transition-state theory on rev-vdW-DF2//r2SCAN+rVV10 predicts that MoCl5 adsorbed on a full inhibitor layer of (tert-butyl)(dimethylamino)dimethylsilane (bound by SiMe2(tBu)(NMe2) + H* → SiC6H15* + C2H7N; 2.1 per nm²), less one molecule per cell, on non-crystalline SiO2 with 4.1 surface OH groups per square nanometer (slab cell with a surface area of 1.45 nm²) (remark: not checked against measurements; one patch of a glass that a learned potential made; the slab has a lower form; with estimated vibrations) has a decadic logarithm of the molecular desorption rate constant in s⁻¹ at 250 °C of 12.1.